compound, symmetry, system, method, remark, result
Na₃AgI₄, P-43m, -, RPBE, -, cell volume per atom 46 A^3/atom
Cd2ZnTe3, P3m1, "(11-20) surface, 6.8 Å film", HSE06@PBE, -, CBM depth below vacuum 3.6 eV
HfTi₃O₈, I-42m, -, DFT (PBEsol), -, mass per unit volume 6.216 g/cm3; average nearest-neighbour interatomic distance 1.897 angstrom; unit cell dimension a 4.834 angstrom; lattice parameter c 10.29 angstrom; mean Hf–neighbor distance (4 nearest neighbors) 2.060 angstrom; mean Ti–neighbor distance (4 nearest neighbors) 1.893 angstrom
(101)-oriented PdNi₂ surface, I4/mmm, 10.3 Å thick layer, DFT (PBE), -, vacuum work function 4.7 eV
NaInOS, Pmm2, "neutral oxygen vacancy, supercell of 32 atoms", DFT (PBE), -, mean radial shift ⟨Δr⟩ of the defect's first neighbours (negative if inward) 0.082 angstrom; maximum change in position of a host atom 0.324 angstrom
Zn₂SSe, P3m1, "neutral zinc vacancy (site 6 of 6), 36-atom simulation cell, with respect to the elemental phases", DFT-LDA, doubtful: it includes the strain energy of another functional's geometry, energy of formation 3.2 eV
rock-salt HfC, Fm-3m, -, LDA (VWN), -, DOS within ~0.2 eV of EF 0.145 states/eV per atom
Zn₂SnSiO₆, P2₁/c, "aluminum-on-silicon substitution, 1/4 substitution", DFT (PBEsol), -, substitution energy E_sub 1.3 eV
Si₇Ge, Cm, "neutral germanium-on-silicon antisite (site 7 of 7), supercell of 32 atoms", GFN1-xTB (tight binding), -, calculated widest DOS gap near the Fermi level EF 0.275 eV; calculated electronic gap between occupied and empty levels 0.275 eV
(100)-oriented Co₂ZrSi₂ surface, I4/mmm, 7.4 Å thick layer, DFT (PBE), -, DOS within ~0.2 eV of EF 0.996 states/eV per atom
2H-WSe2, P63/mmc, "As substituting for Se, 1 in 16", PBE+D3(BJ), -, substitution energy E_sub 1.5 eV
YNbO₄, P2/c, "neutral yttrium vacancy, 24-atom simulation cell, with respect to the elemental phases", DFT (PBEsol), -, energy of formation 14.8 eV
HfZrS₄, C2/m, "isolated sheet, 2-layer slab", PBE+D3(BJ), -, cleaving energy 0.4 J m⁻²
(11-20)-oriented ScInN₂ surface, R-3m, 8.2 Å thick layer, DFT-LDA, -, calculated band-gap energy 0.0 eV
BaPd₂SbBi, Pmm2, -, DFT (PBE), -, E_form -0.7 eV atom⁻¹
(001)-oriented Ta₃Ge₅Si surface, C2, 20.1 Å thick layer, DFT (r2SCAN), doubtful: it includes the strain energy of another functional's geometry, surface energy per unit area 1.8 J m⁻²
SrMg₂Bi₂, P-3m1, "neutral magnesium vacancy, supercell of 30 atoms", DFT (r2SCAN), -, mean radial shift ⟨Δr⟩ of the defect's first neighbours (negative if inward) -0.030 angstrom; maximum change in position of a host atom 0.095 angstrom
Pb₂HfTiO₆, P4mm, -, r2SCAN+rVV10, -, calculated widest DOS gap near the Fermi level EF 2.841 eV; calculated electronic gap between occupied and empty levels 2.841 eV
HfMoN₂, P-6m2, -, PET-OMat-S (machine-learned potential), without LO-TO splitting, maximum zone-center phonon frequency (no LO-TO splitting) 592 cm-1
VSnO₄, Cmmm, -, DFT (r2SCAN), -, maximum local spin moment 1.025 μB
BiSbSeTe₂, P2/m, "isolated sheet, 2-layer slab", PET-OMAD-S+D3(BJ) (machine-learned potential), -, cleaving energy 0.7 J m⁻²
(110)-oriented B2 TiCo surface, -, 8.4 Å thick layer, DFT (PBE), -, DOS within ~0.2 eV of EF 0.836 states/eV per atom; spin polarisation near the Fermi level 20.32 %; maximum local spin moment 0.634 μB
PbSeO₃, -, isolated sheet, MACE-MPA-0 (machine-learned potential), -, E_form -1.1 eV atom⁻¹
SnZnTe₂, R3m, "isolated sheet, thickness 1 layer", PBE+D3(BJ), -, CBM effective mass 0.32 m_0
YScIn₂Al₂N₆, C2, -, DFT (PBE), -, hole effective mass (harmonic mean over directions) 0.479 m_0
CuPt-ordered In₂PAs, -, -, DFT (PBE), doubtful: it includes the strain energy of another functional's geometry, E_form -0.2 eV atom⁻¹
Ga3PAs2, Imm2, "(100) surface, 4.0 Å film", HSE06@PBE, -, ionisation energy 5.7 eV
Y₂InN₃, I4/mmm, -, DFT (PBEsol), -, unit cell dimension a 3.406 angstrom; lattice parameter c 14.29 angstrom
(11-20)-oriented InGaNSb surface, R3m, 3.9 Å thick layer, DFT (PBEsol), -, average nearest-neighbour interatomic distance 2.094 angstrom; geometric slab thickness excluding atomic radii 3.163 angstrom; minimum atomic pair distance r_min 1.851 angstrom
CoNi₃Si₈, Pm-3m, -, DFT (PBEsol), -, DOS within ~0.4 eV of EF 0.198 states/eV per atom
(11-20)-oriented MnHgTe₂ surface, R3m, 4.5 Å thick layer, DFT (PBEsol), not the ground state, CBM depth below vacuum 4.4 eV
(100)-oriented trirutile MgBi₂O₆ surface, -, 4.9 Å thick layer, DFT-LDA, doubtful: it includes the strain energy of another functional's geometry, surface energy per unit area 1.3 J m⁻²